Simulation summary

Within ωB97M-V//ωB97X-D3(BJ), the gas-phase ligand exchange Si(CH3)3(N(CH3)2) + SiCl(CH3)3 → SiCl(CH3)2(N(CH3)2) + Si(CH3)4 (remark: not checked against measurements) is found to have a singlet TS enthalpy at 298 K with respect to the isolated reactants (step 2 of 2) of 201.5 kJ/mol. The band of the symmetric Si-Cl stretch of Cl bonded to Si (mixed with the Si-Si stretch of Si bonded to three Cl and Si; the highest in wavenumber of 3 such; one mode per cell) at the reacting site after the step O-H* + Si2Cl6 → O-Si(SiCl3)Cl2* + HCl (SiCl3 = trichlorosilyl) on amorphous InGaZnO4 with 6.9 OH per nm² (1.2 nm² cell) was studied in rev-vdW-DF2 (remark: not checked against measurements; one small patch, and a learned potential made the glass; the product may have lower forms), where its integrated IR absorption intensity per cell, polarised along the surface normal equals 6.7 km/mol. Within LAK on r2SCAN geometries, an O atom (bonded to 3 Ga; 3.84 Å from the defect) at an O vacancy (charge +2; the missing O was bonded to 1 In, 1 Ga and 1 Zn; nearest metals In at 2.1 Å, Zn at 2.3 Å, Ga at 2.6 Å, Ga at 3.7 Å and Ga at 3.9 Å) in amorphous In-Ga-Zn oxide (In:Ga:Zn = 1:2:1) (remark: such values missed their lab check; a learned potential made the glass) is found to have an oxygen-17 quadrupolar coupling C_Q of 4.84 MHz. Within GGA-PBEsol, perovskite BaTiO3 with 1 Ca for Ti and 1 O vacancy in 8 formula units (lowest arrangement found, stress-free, space group P1, pseudocubic axes a ≤ b ≤ c) (remark: the same calculation in r2SCAN+rVV10 missed its lab check; functionals give different space groups; the cell is polar, so this may be a frozen ferroelectric's response) is found to have a soft-mode wavenumber along a of 34 cm-1, a soft-mode fraction of the ionic dielectric constant along a of 0.14 and a fractional soft-mode contribution to ε_ion along c of 0.18.